{"compound": "cubic BeFeNiSi", "space_group": "No. 216", "system": "(110) slab, 5.7 Å thick layer", "method": "PBEsol", "remark": "doubtful", "average nearest-neighbor distance [Å]": 2.280, "z_max − z_min of the slab's atomic positions [Å]": 3.929, "shortest interatomic distance [Å]": 2.249}
{"compound": "orthorhombic Cd3S2Se", "space_group": "No. 44", "system": "(100) slab, 8.4 Å thick layer", "method": "r2SCAN", "average nearest-neighbor distance [Å]": 2.512, "z_max − z_min of the slab's atomic positions [Å]": 6.934, "shortest interatomic distance [Å]": 2.472}
{"compound": "monoclinic Sc5InN6", "space_group": "No. 12", "system": "(100) slab, 4.8 Å thick layer", "method": "PBEsol", "average nearest-neighbor distance [Å]": 2.194, "z_max − z_min of the slab's atomic positions [Å]": 3.194, "shortest interatomic distance [Å]": 2.152}
{"compound": "Hg2SeTe", "space_group": "P3m1", "system": "(11-20) surface, 8.8 Å film", "method": "LDA", "average nearest-neighbor distance [Å]": 2.624, "z_max − z_min of the slab's atomic positions [Å]": 7.370, "shortest interatomic distance [Å]": 2.565}
{"compound": "tetragonal GaSb", "space_group": "No. 119", "system": "(100) slab, 10.9 Å thick layer", "method": "PBEsol", "average nearest-neighbor distance [Å]": 2.833, "z_max − z_min of the slab's atomic positions [Å]": 8.789, "shortest interatomic distance [Å]": 2.830}
{"compound": "orthorhombic HfIrSi2", "space_group": "No. 31", "system": "(100) slab, 4.0 Å thick layer", "method": "PBE", "average nearest-neighbor distance [Å]": 2.485, "z_max − z_min of the slab's atomic positions [Å]": 2.262, "shortest interatomic distance [Å]": 2.404}
{"compound": "Fe3Ga", "system": "(111) film, about 8 Å thick, with Ni for the outermost Fe", "method": "PBE", "average nearest-neighbor distance [Å]": 2.498, "thickness d from the bottommost to the topmost atom [Å]": 6.622, "distance from a substituted site to the nearest host atom in the film [Å]": 2.480}
{"compound": "monoclinic VPtNi", "space_group": "No. 15", "system": "(001) slab, 6.4 Å thick layer", "method": "PBEsol", "average nearest-neighbor distance [Å]": 2.504, "z_max − z_min of the slab's atomic positions [Å]": 4.306, "shortest interatomic distance [Å]": 2.478}
{"compound": "MgZn3O4", "space_group": "Amm2", "system": "(010) surface, 4.0 Å film", "method": "PBE", "average nearest-neighbor distance [Å]": 1.924, "z_max − z_min of the slab's atomic positions [Å]": 2.757, "shortest interatomic distance [Å]": 1.878}
{"compound": "hexagonal AlZr", "space_group": "No. 187", "system": "(11-20) slab, 6.1 Å thick layer", "method": "PBE", "average nearest-neighbor distance [Å]": 2.842, "z_max − z_min of the slab's atomic positions [Å]": 4.589, "shortest interatomic distance [Å]": 2.754}
{"compound": "orthorhombic TiGeO4", "space_group": "No. 65", "system": "(010) slab, 9.6 Å thick layer", "method": "PBEsol", "average nearest-neighbor distance [Å]": 1.879, "z_max − z_min of the slab's atomic positions [Å]": 8.918, "shortest interatomic distance [Å]": 1.811}
{"compound": "monoclinic TaPtAs2Br2", "space_group": "No. 6", "system": "two-dimensional structure, 1L nanosheet", "method": "PBE+D3(BJ)", "average nearest-neighbor distance [Å]": 2.592, "thickness d from the bottommost to the topmost atom [Å]": 4.366, "lattice parameter a [Å]": 3.466, "b-axis length [Å]": 5.797}
{"compound": "NiCuZn2", "space_group": "Pmmm", "system": "(110) surface, 4.2 Å film", "method": "PBEsol", "average nearest-neighbor distance [Å]": 2.471, "z_max − z_min of the slab's atomic positions [Å]": 2.376, "shortest interatomic distance [Å]": 2.413}
{"compound": "rhombohedral ordered InP0.5Sb0.5", "space_group": "No. 160", "system": "(11-20) slab, 6.7 Å thick layer", "method": "PBE", "average nearest-neighbor distance [Å]": 2.642, "z_max − z_min of the slab's atomic positions [Å]": 5.276, "shortest interatomic distance [Å]": 2.542}
{"compound": "clinopyroxene MgGeO3", "system": "(001) slab, 10.3 Å thick layer", "method": "PBE", "average nearest-neighbor distance [Å]": 1.807, "z_max − z_min of the slab's atomic positions [Å]": 9.094, "shortest interatomic distance [Å]": 1.705}
{"compound": "hexagonal GaSe", "space_group": "No. 194", "system": "(11-20) slab, 5.8 Å thick layer", "method": "PBE", "average nearest-neighbor distance [Å]": 2.714, "z_max − z_min of the slab's atomic positions [Å]": 3.671, "shortest interatomic distance [Å]": 2.704}
{"compound": "tetragonal Nb2TaCN2", "space_group": "No. 107", "system": "(110) slab, 8.8 Å thick layer", "method": "r2SCAN", "average nearest-neighbor distance [Å]": 2.139, "z_max − z_min of the slab's atomic positions [Å]": 7.213, "shortest interatomic distance [Å]": 2.095}
{"compound": "C54 TiGe2", "system": "(010) slab, 4.3 Å thick layer", "method": "PBEsol", "average nearest-neighbor distance [Å]": 2.605, "z_max − z_min of the slab's atomic positions [Å]": 3.402, "shortest interatomic distance [Å]": 2.597}
{"compound": "orthorhombic BaScO2I", "space_group": "No. 63", "system": "(100) slab, 12.1 Å thick layer", "method": "PBEsol", "average nearest-neighbor distance [Å]": 2.325, "z_max − z_min of the slab's atomic positions [Å]": 13.89, "shortest interatomic distance [Å]": 1.875}
{"compound": "L21 NbNi2Al", "system": "(110) slab, 4.2 Å thick layer", "method": "r2SCAN", "average nearest-neighbor distance [Å]": 2.418, "z_max − z_min of the slab's atomic positions [Å]": 2.108, "shortest interatomic distance [Å]": 2.412}
{"compound": "ThCr2Si2-type BaRh2As2", "system": "(101) slab, 7.7 Å thick layer", "method": "r2SCAN", "average nearest-neighbor distance [Å]": 2.572, "z_max − z_min of the slab's atomic positions [Å]": 6.627, "shortest interatomic distance [Å]": 2.352}
{"compound": "CaAlSi", "system": "(11-20) slab, ≈10-Å-thick layer with the outermost Ca substituted by Ba, indices in the ordered crystal's lattice basis", "method": "PBE", "average nearest-neighbor distance [Å]": 2.692, "thickness d from the bottommost to the topmost atom [Å]": 9.539, "distance from a substituted site to the nearest host atom in the film [Å]": 3.209}
{"compound": "trigonal HfSeTe", "space_group": "No. 156", "system": "two-dimensional structure, 4 layers thick", "method": "PBE+D3(BJ)", "average nearest-neighbor distance [Å]": 2.734, "thickness d from the bottommost to the topmost atom [Å]": 22.53, "average layer-to-layer distance [Å]": 6.383}
{"compound": "tetragonal KFe2As2", "space_group": "No. 139", "system": "(101) slab, 7.2 Å thick layer", "method": "PBE", "average nearest-neighbor distance [Å]": 2.521, "z_max − z_min of the slab's atomic positions [Å]": 6.263, "shortest interatomic distance [Å]": 2.294}
{"compound": "PdNi", "space_group": "P-3m1", "system": "(10-10) surface, 4.6 Å film", "method": "PBEsol", "average nearest-neighbor distance [Å]": 2.445, "z_max − z_min of the slab's atomic positions [Å]": 3.151, "shortest interatomic distance [Å]": 2.373}
{"compound": "orthorhombic MoP2", "space_group": "No. 36", "system": "(010) slab, 11.2 Å thick layer", "method": "PBEsol", "average nearest-neighbor distance [Å]": 2.265, "z_max − z_min of the slab's atomic positions [Å]": 10.08, "shortest interatomic distance [Å]": 2.150}
{"compound": "monoclinic ZrSnS2Se2", "space_group": "No. 6", "system": "two-dimensional structure, 2 layers thick", "method": "PBE+D3(BJ)", "average nearest-neighbor distance [Å]": 2.580, "thickness d from the bottommost to the topmost atom [Å]": 9.092, "average layer-to-layer distance [Å]": 5.978}
{"compound": "hexagonal CoNi", "space_group": "No. 187", "system": "(11-20) slab, 8.6 Å thick layer", "method": "PBEsol", "average nearest-neighbor distance [Å]": 2.382, "z_max − z_min of the slab's atomic positions [Å]": 7.206, "shortest interatomic distance [Å]": 2.346}
{"compound": "rhombohedral CuScAsCl", "space_group": "No. 160", "system": "two-dimensional structure, 1L nanosheet", "method": "PBE+D3(BJ)", "average nearest-neighbor distance [Å]": 2.476, "thickness d from the bottommost to the topmost atom [Å]": 4.021, "lattice parameter a [Å]": 3.805}
{"compound": "MnP-type CrP", "system": "(100) slab, 5.3 Å thick layer", "method": "PBEsol", "remark": "doubtful", "average nearest-neighbor distance [Å]": 2.298, "z_max − z_min of the slab's atomic positions [Å]": 4.424, "shortest interatomic distance [Å]": 2.237}
{"compound": "orthorhombic FeTeS", "space_group": "No. 31", "system": "(100) slab, 7.2 Å thick layer", "method": "PBEsol", "remark": "doubtful", "average nearest-neighbor distance [Å]": 2.216, "z_max − z_min of the slab's atomic positions [Å]": 5.819, "shortest interatomic distance [Å]": 2.077}
{"compound": "WC-type TaC", "system": "(11-20) slab, 6.0 Å thick layer", "method": "PBEsol", "average nearest-neighbor distance [Å]": 2.109, "z_max − z_min of the slab's atomic positions [Å]": 4.325, "shortest interatomic distance [Å]": 2.037}